First-principles data

SevenNet-0 (machine-learned potential) predicts that trigonal Zr3Hf2AlC2 [P3m1] has a bulk elastic modulus of 119 GPa.